formula  symmetry  system  theory  remark  result
ReBr3  R-3m  -  HSE06 hybrid DFT  -  high-frequency dielectric constant 4.81; RI 2.19; birefringence Δn 0.177; below-bandgap Fresnel reflectance 0.140; electronic dipole polarizability 15.9 Å³ per formula unit
SnSrGeO5  C2/c  calculated at 300 K  r2SCAN meta-GGA  -  grain-interior phonon thermal conductivity parallel to a at 100 nm grain size 3.1 W/m-K; lattice thermal conductivity κ_L of an individual 100 nm crystallite along the b axis 3.0 W/m-K; intragranular κ_lat along the c axis (grain size 100 nm) 2.7 W/m-K
Ca3TeS2  P-3m1  free carriers (electrons)  r²SCAN + spin-orbit coupling  -  S at carrier concentration 1e+18 cm⁻³ and T = 900 K -642 uV/K; S at carrier concentration 1e+19 cm⁻³ and T = 900 K -444 uV/K; S at carrier concentration 1e+20 cm⁻³ and T = 900 K -251 uV/K; S at carrier concentration 1e+21 cm⁻³ and T = 900 K -89 uV/K
Al3GaSb4  P-43m  -  r²SCAN+rVV10  -  pressure shift rate of the highest-frequency vibrational mode 6.2 cm-1/GPa; −∂ln ν/∂ln V for the topmost phonon mode 1.06; minimum mode Grüneisen parameter for frequencies at or above 50 cm-1 -2.0; K 57 GPa
Co2GeO3  P-1  calculated at 600 K  r²SCAN+U  -  cubic anharmonic force as a percentage of the harmonic force at classical thermal displacements 27; percent 4-phonon contribution to τ⁻¹ of heat-carrying phonons 12; 100 × κ_C/(κ_P + κ_C) 20
NbCuF6  Fm-3m  -  r2SCAN meta-GGA  -  enthalpy of formation -2.8 eV/atom
Cr2Ba3S6  R-3c  -  r²SCAN and PBEsol+U  -  ω_LO,max 329 cm^-1
CuPt-ordered AlGaAs2  -  -  r²SCAN + spin-orbit coupling  -  Seebeck coefficient S (undoped, DOS scattering, 900 K) -682 uV/K
BeCd4Se5  I-4  -  r2SCAN meta-GGA  -  n_o 2.520; n_c 2.531
CuHfSiAs  P4/nmm  -  r²SCAN + spin-orbit coupling  The undoped crystal's own electrons and holes change the coefficient by 10 μV/K or more up to 10²¹ per cm³ at 300 K, up to 10²¹ at 600 K and up to 10²¹ at 900 K, and the second set's often at heavier doping and lower temperature too. Those values, of which some even have their sign reversed, hang on the overlap, and on giving electrons and holes the same relaxation time. r2SCAN can close a real gap  intrinsic Seebeck coefficient along the a axis at 300 K -6 uV/K; intrinsic Seebeck coefficient along the a axis at 600 K -15 uV/K; intrinsic Seebeck coefficient along the a axis at 900 K -19 uV/K; Seebeck coefficient S_c of the undoped material at 300 K -1 uV/K; Seebeck coefficient S_c of the undoped material at 600 K -3 uV/K; Seebeck coefficient S_c of the undoped material at 900 K -5 uV/K
zircon-type scandium vanadate  I41/amd  free holes  PBEsol on HSE06 bands  -  drift mobility along the a axis at 300 K 5.3 cm2/V·s; c-axis drift mobility (300 K) 2.3 cm2/V·s
Rb3IO5  Cmcm  free holes  r²SCAN + spin-orbit coupling  The holes are so heavy that they may hop rather than move in bands, which the calculation assumes  S at carrier concentration 1e+18 cm⁻³ and T = 600 K 817 uV/K; S at carrier concentration 1e+19 cm⁻³ and T = 600 K 618 uV/K; S at carrier concentration 1e+20 cm⁻³ and T = 600 K 420 uV/K; S at carrier concentration 1e+21 cm⁻³ and T = 600 K 221 uV/K